Formula; System; Functional; Remark; Result
bare TiN(100); "(cyclopentadienyl)indium adsorbed on a full inhibitor layer of butanethiol (bound by BuSH → C4H9S* + ½ H2; 5.6 per nm²), 1.78 nm² cell"; r²SCAN+rVV10; the reference layer relaxed to a lower form; "shortest carbon–hydrogen distance, from the molecule to an inhibitor 2.82 Å; height of the precursor In atom above the topmost heavy atom of the undisturbed layer 5.2 Å"
clean Ru(0001) surface; "tris(acetylacetonato)iridium adsorbed on a full inhibitor layer of (dimethylamino)trimethylsilane (bound by SiMe3(NMe2) → SiC5H14N* + ½ H2; 1.9 per nm²), simulation cell cross-section 1.57 nm²"; r²SCAN+rVV10; -; "shortest carbon–hydrogen distance, from the molecule to an inhibitor 2.58 Å; height of the precursor Ir atom above the topmost heavy atom of the undisturbed layer 2.4 Å; net Bader charge of the adsorbed molecule -0.01 e"